First-principles data

tetragonal Mg$_{2}$AgBi (space group P4/mmm, no. 123)
functional: DFT (r2SCAN)
volume: 22.1 Å³ per atom

FePt2O6 (space group P-31m)
functional: hybrid DFT (HSE06)
calculated band gap: 0.00 eV

tetragonal Li$_{2}$TlAlSe$_{4}$ (space group I$\bar{4}$, no. 82)
functional: r2SCAN+rVV10
energy above hull: 0.0 meV/atom
cohesive energy: 3.50 eV/atom
density: 4.70 g/cm³
formation energy with spin-orbit coupling: -0.982 eV/atom

cubic Zr$_{6}$Rh$_{7}$Ga$_{16}$ (space group Fm$\bar{3}$m, no. 225)
functional: DFT (r2SCAN)
interband ε2 (3 eV): 13
interband ε2 (5 eV): 12

Na10Mn2O9 (space group P-1)
functional: r2SCAN+U
mean Bader charge (Na): 0.86 e
mean Bader charge (Mn): 1.80 e
mean Bader charge (O): -1.35 e

Al₂Ir₂Ni₂MnTi (space group P4̄m2)
functional: r2SCAN+SOC
magnetic anisotropy constant: -0.12 MJ/m³
magnetic anisotropy energy: -0.027 meV per magnetic atom
spin magnetisation: 0.53 T

orthorhombic CoNiIr (space group Imm2, no. 44)
functional: DFT (r2SCAN)
permittivity at 633 nm (ε1): -13
permittivity at 633 nm (ε2): 30

monoclinic PbZrSiO$_{5}$ (space group C2/c, no. 15)
functional: hybrid DFT (HSE06)
calculated band gap: 4.68 eV

orthorhombic PdSnSe (space group Pca2$_{1}$, no. 29)
functional: DFT (r2SCAN)
states at Fermi level with spin-orbit coupling: 0.04 per eV per atom

orthorhombic Rb$_{4}$Au$_{2}$SbP (space group Amm2, no. 38)
functional: r2SCAN+rVV10
field gradient Vzz (Sb): -14.2 ×10²¹ V/m²
field gradient's asymmetry (Sb): 0.35
quadrupole coupling size (Sb): 186 MHz
highest NQR line (Sb): 54.5 MHz
field gradient Vzz (P): -3.43 ×10²¹ V/m²
field gradient's asymmetry (P): 0.09

NaIrCdH6 (space group F-43m)
functional: DFT (r2SCAN)
electron density of states mass: 2.2 m_e
effective density of conduction states at 300 K: 8.4e+19 per cm³
distance to the next conduction band: 1.07 eV
hole mass: 1.6 m_e
hole density of states mass: 8.1 m_e
effective density of valence states at 300 K: 5.8e+20 per cm³

orthorhombic NaZnCo$_{2}$F$_{8}$ (space group Cmmm, no. 65)
functional: r2SCAN+U
volume: 11.8 Å³ per atom

monoclinic C$_{16}$H$_{14}$N$_{4}$O (space group P2$_{1}$, no. 4)
functional: r2SCAN+rVV10
formation energy: 0.07 eV per atom

tetragonal Sr$_{2}$MgPt$_{4}$Si$_{3}$ (space group P$\bar{4}$m2, no. 115)
functional: DFT (r2SCAN)
width of hyperbolic range: 0.00 eV
mean interband ε2 from 800 to 2500 nm: 36

orthorhombic Ba$_{3}$Pt$_{2}$Ga$_{2}$ (space group Immm, no. 71)
functional: DFT (r2SCAN)
nearest neighbours (Pt–Ga): 2.54 Å
nearest neighbours (Ba–Pt): 3.23 Å

tetragonal ordered Zr$_{2}$Ga$_{0.5}$Al$_{0.5}$ (space group P4/mcc, no. 124)
functional: DFT (r2SCAN)
interband ε2 (3 eV): 10
interband ε2 (5 eV): 8.3